Calculated properties

Boltzmann equation in PET-OMat, on a structure that the potential relaxed and DFT didn't, with K's mass set to 10 predicts that KO$_2$V (space group R$\bar{3}$m) (temperature: 300, mass of: K, mass: 10.0) has a wave-like tunneling fraction of κ$_L$ at 300 K from the Boltzmann transport equation with a machine learning potential and one element's atomic mass altered of 7.74 %, a Γ$_{4ph}$/Γ$_{total}$ of heat-carrying modes (300 K, MLIP-based BTE, modified mass for one element) of 6.8 %, a phonon MFP at 50% κ$_L$ accumulation at 300 K from the MLIP-based BTE with the atomic mass of one element modified of 5.2 nm, a lattice thermal conductivity along the a axis at 300 K from the Boltzmann transport equation using a machine learning interatomic potential, with the mass of one element altered of 7.03 W m⁻¹ K⁻¹, a κ$_{ph}$,b (300 K, BTE with an ML potential, modified mass for one atomic species) of 7.03 W m⁻¹ K⁻¹ and a c-axis κ$_L$ at 300 K (MLIP, phonon BTE, one element's mass modified) of 4.07 W m⁻¹ K⁻¹.